Computed values

Ag9InSn2 (P-6m2), -2.4% biaxial strain in the (11-20) plane; GGA-PBE; volume: 20 Å^3/atom
ordered Si₀.₅Ge₀.₅ (P3̄m1); GGA-PBE; theoretical lowest direct bandgap: 0.644 eV
ordered Sn₀.₅Si₀.₅Pb₂ (P3m1); MACE-MPA-0 (machine-learned potential) (remark: without LO-TO splitting); highest Γ-point phonon frequency: 261 cm^-1
ordered W₀.₇₅Mo₀.₂₅S₂ (P6̄m2), ε_biax = -1.5% in the (0001) plane; CHGNet 0.3.0+D3(BJ) (machine-learned potential); volume: 17 Å^3/atom
ordered LiCl₀.₇₅Br₀.₂₅ (R3̄m), external pressure of 2 GPa; PET-OMat-S (machine-learned potential); volume: 17 Å^3/atom
HfNbAlC (P-3m1); LDA; volume: 15 Å^3/atom
VGa₂ (P6₄22); GGA-PBE; formation energy from the elements: 0.0 eV per atom
ScB₃N₄ (Imm2), external pressure of 3 GPa; LDA; theoretical band gap: 1.7 eV
InGa3Se3S (P3m1); GW (G0W0@PBEsol); theoretical band gap: 1.5 eV
Sb₂Se₃, 2D form; PW91; EA: 5.0 eV
GaInAsSb (P3m1), ε_biax = +1.5% in the (0001) plane; GGA-PBE; strain energy: 4.066 meV per atom; mean in-plane stress σ_∥ (positive = tensile): 1.413 GPa
Y₂GaSn₂As (Amm2), ε_[100] = -1.6%, uniaxial; MACE-MPA-0 (machine-learned potential); volume: 24 Å^3/atom